DFT results

Crystal, System, Theory, Remark, Overall ΔE per removed atom [eV]
"fluorinated monoclinic ZrO2(-111), with 18.0 F per nm²", "reaction Zr* + 4 F* + 3 C2H6(g) → Zr vacancy + ZrF(C2H5)3(g) + 3 HF(g) at a top Zr atom (originally bonded to already come out onto the surface, 6.4 Å from its site, and has 6 F), in a rebuilt form of the surface, 1.33 nm² cell", RPBE//r2SCAN+rVV10, "r2SCAN+rVV10 missed its lab check on which materials etch; the surface has many rebuilt forms, and lower ones may exist; the surface is metastable, as it has a lower form", 8.58
LaF3 surface with (0001) orientation, "reaction La* + 3 F* + 3 Hacac(g) → La vacancy + La(acac)3(g) + 3 HF(g) at a top La atom (originally bonded to 9 F), 1.33 nm² supercell", rev-vdW-DF2//r2SCAN+rVV10, r2SCAN+rVV10 missed its lab check on which materials etch, 4.88